DFT results

With r2SCAN, we obtain for Si_Cu substitutional defect in amorphous Cu50Ta50 (unweighted average over sites) (remark: this method missed its lab check; a learned potential made the glass; only 2 sites gave a value; sites were chosen for an easy hop of the host's atom) a vacancy-hop activation energy relative to Cu self-diffusion (migration barrier difference minus binding energy) of -0.09 eV.

With RPBE on r²SCAN geometries, we obtain for Ti_Cu substitutional defect in amorphous Cu50Ta50 (unweighted average over sites) (remark: the same calculation in r2SCAN missed its lab check; a learned potential made the glass; only 1 site gave a value; sites were chosen for an easy hop of the host's atom) a vacancy-hop activation energy relative to Cu self-diffusion (migration barrier difference minus binding energy) of -0.31 eV.

With r2SCAN, we obtain for Ta_Cu substitutional defect in amorphous Cu50Ta50 (unweighted average over sites) (remark: this method missed its lab check; a learned potential made the glass; only 1 site gave a value; sites were chosen for an easy hop of the host's atom) a vacancy-hop activation energy relative to Cu self-diffusion (migration barrier difference minus binding energy) of -0.25 eV.